Computed values

r2SCAN+U gives pyrochlore holmium titanate a modulus of elasticity in shear of 114 GPa and a Young modulus of 289 GPa.
r2SCAN meta-GGA gives La3AsS2 (I4/mmm) a specific surface energy of the easiest face in its most favourable termination of 0.61 J m-2 and a WF of the most easily formed facet in its most stable termination of 1.96 eV.
r2SCAN meta-GGA gives TaS (tantalum monosulfide) (P-6m2) a bulk modulus B of 210 GPa.
r2SCAN meta-GGA gives InAlP2 (Pmn21) a V/N of 23 Å³/atom.
r2SCAN meta-GGA predicts that Zr3Al8C8S2 (P-3m1) has a V/N of 13 Å³/atom.
r2SCAN meta-GGA gives Cd2Al2S5 (P-3m1) a magnetic moment of 0.0 Bohr magnetons per atom.
r2SCAN meta-GGA predicts that a neutral vacant O site in palmierite-type strontium orthovanadate (under oxygen-rich conditions) has an energy of formation of 5.4 eV.
r2SCAN+rVV10 gives ScMgB3 (R-3m) a mass per unit volume of 3.05 g cm⁻³, an energy above the lowest-energy combination of other phases of 7 meV atom⁻¹, a cohesion energy of 5.59 eV/atom and a density of states at the Fermi level of 0.27 per eV per atom.
r2SCAN meta-GGA gives Hf16Ni31HgAl16 (Cm) a V/N of 14 Å³/atom.
r2SCAN+rVV10 predicts that a neutral In vacancy in HgCd3In8Se16 (P-4) has a change in net magnetic moment per vacancy of 1 Bohr magnetons.
r2SCAN meta-GGA gives L21 Cu2ZrAl a formation energy per atom of -0.4 eV/atom.
r2SCAN meta-GGA gives a neutral Rh vacancy in Ca3Mg8RuRh3 (I4/mmm) (Rh-rich) an energy of formation of 0.4 eV.
HSE06 hybrid DFT predicts that GdAg24AlRh6F48 (P1) has a computed bandgap energy of 2.6 eV.
r2SCAN meta-GGA predicts that KSr3Ir2Ta2O12 (Pn-3) has a magnetic moment of 0.1 Bohr magnetons per atom.
r2SCAN meta-GGA predicts that NaBiCd4O4(BO3)2 (Pnma) has a mass per unit volume of 6.37 g cm⁻³, an energy above the lowest-energy combination of other phases of 6 meV atom⁻¹ and a cohesion energy of 4.36 eV/atom.
r2SCAN meta-GGA predicts that Na5InO4 (Pmmn) has a computed E_g (direct) of 2.35 eV.